{"compound": "Cu3In2GaSe6", "space_group": "C2", "method": "rMS-RPBEl", "remark": "doubtful: it includes the strain energy of another functional's geometry", "formation energy per atom [eV/atom]": -0.36}
{"compound": "CuMgP", "space_group": "P63mc", "method": "DFT-HSE06", "formation energy per atom [eV/atom]": -0.48}
{"compound": "Ga4Pd2Sc3", "space_group": "P-6", "method": "DFT-PBEsol", "formation energy per atom [eV/atom]": -0.83}
{"compound": "Sn13Fe2", "space_group": "P-1", "method": "N12", "remark": "doubtful: it includes the strain energy of another functional's geometry", "formation energy per atom [eV/atom]": -0.05}
{"compound": "MoV", "space_group": "Pmmn", "method": "DFT-HSE06", "remark": "doubtful: it includes the strain energy of another functional's geometry", "formation energy per atom [eV/atom]": -0.11}
{"compound": "FeRuLaP2", "space_group": "I-4m2", "method": "MACE-MPA-0 (machine-learned potential)", "formation energy per atom [eV/atom]": -0.99}
{"compound": "KAl2NbO6", "space_group": "C2/c", "method": "MACE-MPA-0+D3(BJ) (machine-learned potential)", "formation energy per atom [eV/atom]": -2.82}
{"compound": "CdBa2Sb2", "space_group": "Ibam", "method": "PBEsol+D3(BJ)", "remark": "doubtful: it includes the strain energy of another functional's geometry", "formation energy per atom [eV/atom]": -0.83}